Computed values

Sr2Pt3ZnGe4 (C222), silicon substituting for germanium (site 3 of 3), substitution level 1/12; DFT-HSE06; electronic density of states near the Fermi level (within about 0.4 eV) 0.329 states/eV per atom
VMoN2 (P-6m2); DFT-HSE06; electronic density of states near the Fermi level (within about 0.4 eV) 0.374 states/eV per atom
TaNb2VN4 (P-6m2), neutral antisite tantalum on the vanadium sublattice, 32-atom supercell; DFT-r2SCAN; electronic density of states near the Fermi level (within about 0.4 eV) 0.125 states/eV per atom
LaMn4Al8 (C2/m); HSE12s (remark: not the ground state); electronic density of states near the Fermi level (within about 0.4 eV) 0.333 states/eV per atom; near-E_F spin polarization -28.98 %; maximum site-projected spin moment 4.218 μ_B
MoRu7Co2 (Cm), neutral ruthenium vacancy (site 7 of 7), 30-atom supercell; optPBE-vdW; electronic density of states near the Fermi level (within about 0.4 eV) 1.109 states/eV per atom
Nb2CrW2 (C2/m); DFT-PBEsol; electronic density of states near the Fermi level (within about 0.4 eV) 0.616 states/eV per atom; formation energy referenced to the C2/m phases of Cr3W2 and Nb3W2 24.07 meV/atom
WMo2Ge4Si2 (Fmm2), carbon substituting for germanium (next to 4 Ge, 2 Mo, 1 Si and 3 W), x_C = 25%; DFT-r2SCAN; electronic density of states near the Fermi level (within about 0.4 eV) 0.357 states/eV per atom
L12 Ni3Fe (Pm-3m), In substituting for Ni, 16.7% In; vdW-DF-cx; electronic density of states near the Fermi level (within about 0.4 eV) 1.084 states/eV per atom; near-E_F spin polarization -65.58 %; total spin moment per cell 8.176 μ_B; maximum site-projected spin moment 2.659 μ_B
BaCaMn4Bi4 (Pm); DFT-r2SCAN (remark: not the ground state); electronic density of states near the Fermi level (within about 0.4 eV) 0.417 states/eV per atom; near-E_F spin polarization 13.17 %; shear modulus (VRH average) 20.73 GPa; polycrystalline Young's modulus (Hill) 53.19 GPa; maximum site-projected spin moment 4.379 μ_B; formation energy referenced to the P21/m phases of CaMn2Bi2 and BaMn2Bi2 12.53 meV/atom
V2GaC (P6_3/mmc), iron substituting for vanadium, x_Fe = 25%; DFT-PBEsol; electronic density of states near the Fermi level (within about 0.4 eV) 0.616 states/eV per atom; near-E_F spin polarization -17.60 %; total spin moment per cell 1.723 μ_B; maximum site-projected spin moment 1.342 μ_B
AlB2-type YB2; DFT-r2SCAN; electronic density of states near the Fermi level (within about 0.4 eV) 0.298 states/eV per atom
NaLiFe2P2 (P4mm); DFT-r2SCAN; electronic density of states near the Fermi level (within about 0.4 eV) 0.528 states/eV per atom
Pu2Pt2In (P4/mbm), tin substituting for indium, substitution level 1/6; MS-PBEl (remark: not the ground state); electronic density of states near the Fermi level (within about 0.4 eV) 2.629 states/eV per atom; near-E_F spin polarization 79.40 %; total spin moment per cell 61.74 μ_B; maximum site-projected spin moment 5.049 μ_B
RuIrNi2Al4 (R-3m), indium substituting for iridium, substitution level 1/4; r²SCAN+SOC; electronic density of states near the Fermi level (within about 0.4 eV) 0.460 states/eV per atom
Ca2Cu4ZnGe3 (P-4m2), neutral Ge-on-Ca antisite, 30-atom cell; r²SCAN+rVV10; electronic density of states near the Fermi level (within about 0.4 eV) 0.372 states/eV per atom
Ti3CuAl8 (Imm2), neutral Al vacancy (site 7 of 8), 24-atom cell; DFT (LDA); electronic density of states near the Fermi level (within about 0.4 eV) 0.525 states/eV per atom